Calculations on SnIn₇Ba₂ in P4̄m2 (at 0.5 GPa) with PBEsol (remark: doubtful) yield a density of states within about 0.2 eV of the Fermi energy of 0.282 states/eV per atom.

Calculations on Mo₂NbTe₆ in P6̄m2 with r2SCAN+rVV10 yield a ρ of 7.133 g/cm3, a mean nearest-neighbour distance of 2.750 Å, a length of lattice vector a of 3.591 Å and a ⟨d⟩ from the Nb site to its 6 NNs of 2.785 Å.

With SevenNet-l3i5 (machine-learned potential), we obtain for TiNb6 in I4/mmm a formation energy per atom of 0.0 eV/atom.

Calculations on Ni₈N in Fm3̄m (AFM, alternating (001) planes) with r²SCAN yield a magnetic moment of 0.4 μ_B/atom.

With MACE-MPA-0+D3(BJ) (machine-learned potential), we obtain for InGaAl4Bi4P2 in Cm a bulk modulus B_0 of 58 GPa.

With HSE06, we obtain for AlB2-type vanadium diboride (cell parameters taken from MnB₂) a density of states within about 0.4 eV of the Fermi energy of 0.257 states/eV per atom.

Calculations on Cu₃WTi₄ in P4/mmm with WC yield a magnetic moment of 0.2 μ_B/atom.

Calculations on scheelite hafnium germanate (under biaxial strain of -1.2% in the (110) plane) with HSE06 yield a strong optical absorption onset E_onset at 10 μm⁻¹ of 6.630 eV, a reflectance at 589 nm of 10.96 %, a n(589 nm) of 1.990, a k (589 nm) of 0.000, a n(193 nm) of 2.497 and a k (193 nm) of 0.020.

With rev-vdW-DF2, we obtain for Al₂Cd₂S₂Se₃ in P3̄m1 (cell parameters taken from Mg₂Al₂S₂Se₃) an electron effective mass of 0.27 m_0.

Calculations on Sn₄InNi₂Au in P3̄m1 with PBEsol (remark: without LO-TO splitting) yield a maximum zone-center phonon frequency (no LO-TO splitting) of 214 cm-1.

Calculations on Ag2CuAu9 in C2/m with SevenNet-0 (machine-learned potential) yield an atomic volume of 18 A^3/atom.

With PET-OMat-S (machine-learned potential), we obtain for Heusler Pd₂MnSb in Fm3̄m (remark: without LO-TO splitting) a maximum zone-center phonon frequency (no LO-TO splitting) of 150 cm-1.

With vdW-DF3-opt1, we obtain for AgH₄C₂N₃Te₂ in P2₁/c (remark: doubtful: it includes the strain energy of another functional's geometry) a formation energy per atom of 0.0 eV/atom.

With PBEsol, we obtain for LaYO2Te in I4mm (-1.6% biaxial strain in the (001) plane) an electron effective mass of 5.02 m_0.

With PBEsol, we obtain for Sn₂Pb₂MgSe₅ in R3m a formation energy per atom of -0.6 eV/atom.

With optB88-vdW, we obtain for MnTiTe₄ in C2/m (at 2 GPa) a magnetic moment of 0.5 μ_B/atom.

Calculations on HgKN₃O₆ in R3 with BEEF-vdW yield an electron effective mass of 0.42 m_0.

With HSE06, we obtain for K₂TeBr₄I₂ in C2/m (under biaxial strain of -1% in the (010) plane) an electron effective mass of 0.62 m_0.

With LDA, we obtain for NiRh₄Ti₃ in P4/mmm a calculated E_g of 0.0 eV.

Calculations on Al₄Cu₄NiCo in Cm (at 3 GPa) with CHGNet 0.3.0 (machine-learned potential) yield an atomic volume of 13 A^3/atom.

With r2SCAN+rVV10, we obtain for PbSnTe2 in P21/m a ρ of 7.289 g/cm3, a mean nearest-neighbour distance of 3.179 Å, a length of lattice vector a of 6.430 Å, a unit-cell parameter b of 4.533 Å, a lattice parameter c of 9.084 Å and an angle between the a and c axes of the conventional cell of 90.02 °.

With r²SCAN, we obtain for PdMoWV in I4mm a calculated E_g of 0.0 eV.

With PBEsol, we obtain for OsNaCsO₄ in I4̄ a wavenumber of the lowest-lying optical phonon at the Brillouin zone centre (negative if imaginary) of 69.97 cm-1.

Calculations on C2H8ClN5O in P-1 (at 6 GPa) with HSE06+BSE yield an electron–hole binding energy of the lowest direct excitonic state of 1.302 eV, a lowest bright exciton energy of 4.382 eV and a BSE refractive index at 589 nm of 1.871.